PbCdSnS3 (space group Imm2, No. 44) | r2SCAN meta-GGA (remark: doubtful) | electron band mass: 0.26 m₀
Ba4Pd4Li3AgZn4 (space group R3m, No. 160) | HSE06 hybrid DFT | formation energy per atom: -0.5 eV/atom
beta-MoB2 (space group R-3m) | PBEsol+DMFT | largest lasting magnetic moment of any d shell in the paramagnetic regime: 0.080 μB | largest equal-time local magnetic moment of any d shell: 1.720 μB | quasiparticle mass renormalization: 1.077
Ir6Ge2Si (space group P-62m, No. 189), fixed Ni6Ge2Si cell | rMS-RPBEl | density of electronic states g(E) within roughly 0.2 eV on either side of the Fermi level: 0.872 states/eV per atom
CrRh5 (space group P4/mmm), -2.4% uniaxial strain along [100] | GGA-PBEsol | density of electronic states g(E) within roughly 0.2 eV on either side of the Fermi level: 1.123 states/eV per atom | energy difference ΔE with respect to the unstrained lattice: 12.01 meV/atom | uniaxial stress σ (positive in tension): -12.54 GPa
Co2Ru4Ni6Cu3 (space group C2/m, No. 12), under uniaxial strain of -2.25% in the [010] direction, other dimensions fixed | HSE12 (remark: doubtful: the cell isn't fully relaxed) | density of electronic states g(E) within roughly 0.4 eV on either side of the Fermi level: 0.348 states/eV per atom | DOS spin polarization near EF: 1.16 % | largest atomic spin magnetic moment: 2.404 μB | energy difference ΔE with respect to the unstrained lattice: 5.299 meV/atom | uniaxial stress σ (positive in tension): -6.577 GPa
CrFeH (space group Pmma, No. 51), +0.75% (100) biaxial strain | rVV10 | density of electronic states g(E) within roughly 0.2 eV on either side of the Fermi level: 0.789 states/eV per atom
Sn2Ta2O7 (space group C2/m), +3% biaxial strain in the (001) plane | r2SCAN meta-GGA | mh* (harmonic average over directions): 0.937 m₀ | energy difference ΔE with respect to the unstrained lattice: 10.65 meV/atom | average of the two in-plane principal stresses (tension taken as positive): 4.095 GPa
Nb4InSnC2 (space group P-6m2, No. 187) | HSE06 hybrid DFT (remark: without LO-TO splitting) | highest optical phonon frequency at Γ: 652 cm⁻¹
KZrTe2 (space group R3m, No. 160) | DFT-LDA | formation energy per atom: -1.0 eV/atom
MgZnO2 (space group P3m1), +1.5% uniaxial strain along [11-20] | LDA+U | energy difference ΔE with respect to the unstrained lattice: 0.925 meV/atom | uniaxial stress σ (positive in tension): 1.920 GPa
Ag4Cl2IBr (space group Ama2, No. 40) | GFN1-xTB (tight binding) | mh* (harmonic average over directions): 1.107 m₀ | Hill shear modulus: 5.99 GPa | Young's modulus E in the Hill approximation: 17.09 GPa | highest Γ-point phonon frequency of the simulation cell: 204.4 cm⁻¹ | relative energy E_rel (reference: I-4 ordering): 8.826 meV/atom | polycrystalline Poisson's ratio ν (Hill average): 0.426
Cd2InTaO6 (space group R3, No. 146) | HSE06 hybrid DFT | calculated direct band gap: 3.734 eV | mh* (harmonic average over directions): 3.286 m₀
Ti3CrCN (space group Amm2, No. 38) | PBEsol+DMFT | largest lasting magnetic moment of any d shell in the paramagnetic regime: 0.503 μB | largest equal-time local magnetic moment of any d shell: 2.027 μB | quasiparticle mass renormalization: 1.433
Mg2Cd2S3Se (space group Cmm2) | DFT-LDA | volume: 24 Å³ per atom
C3H20N4O10 (space group Fmm2), at 1 GPa | DD-RSH-CAM | calculated direct band gap: 9.986 eV
MgTiCdGa (space group Pmmm, No. 47), -0.5% (010) biaxial strain | r2SCAN meta-GGA | density of electronic states g(E) within roughly 0.2 eV on either side of the Fermi level: 0.449 states/eV per atom | avg. Fermi velocity vF: 4.490 10⁵ m/s | energy difference ΔE with respect to the unstrained lattice: 0.620 meV/atom | average of the two in-plane principal stresses (tension taken as positive): -0.848 GPa
Hg2SnSiAs4 (space group Ama2, No. 40) | optB88-vdW (remark: doubtful: it includes the strain energy of another functional's geometry) | formation energy per atom: 0.0 eV/atom
Ti2SSe3 (space group P-1) | rev-vdW-DF2 | formation energy per atom: -1.2 eV/atom
PtNi3Si2 (space group P-6m2, No. 187) | SCAN | volume: 12 Å³ per atom
PbHg2ZnTe4 (space group R3m, No. 160) | GGA-PBEsol | volume: 35 Å³ per atom
Zr4IrZn3 (space group Pmmm, No. 47) | optB88-vdW (remark: doubtful: it includes the strain energy of another functional's geometry) | formation energy per atom: -0.5 eV/atom
Co2PtCu (space group P4mm, No. 99) | HSE06 hybrid DFT | calculated VBM–CBM gap: 0.0 eV
Lu2OIBr (space group C2/m, No. 12) | rev-vdW-DF2 | formation energy per atom: -2.2 eV/atom